Computed values

Ti2CrCo [Fm-3m], neutral Ti-on-Co antisite, 32-atom cell by GGA-PBEsol -> mean radial shift ⟨Δr⟩ of the defect's first neighbours (negative if inward) 0.079 Å, displacement d<sub>max</sub> of the most displaced host atom 0.079 Å
GaFe<sub>7</sub>N<sub>2</sub> [Fm-3m], neutral point defect V<sub>N</sub>, 40 atoms per supercell by GGA-PBEsol -> density of states N(E) averaged over approximately E<sub>F</sub> ± 0.4 eV 1.134 states/eV per atom, degree of spin polarisation around E<sub>F</sub> -23.27 %, largest atomic spin magnetic moment 2.980 μ_B
Zn<sub>2</sub>Ni<sub>3</sub>W [P4/mmm] by HSE06 hybrid DFT (remark: doubtful: it includes the strain energy of another functional's geometry) -> ΔE<sub>f</sub> -0.1 eV/atom
Ta<sub>2</sub>HfGe<sub>2</sub> [P4/mbm] by r2SCAN+SOC -> density of states N(E) averaged over approximately E<sub>F</sub> ± 0.2 eV 0.222 states/eV per atom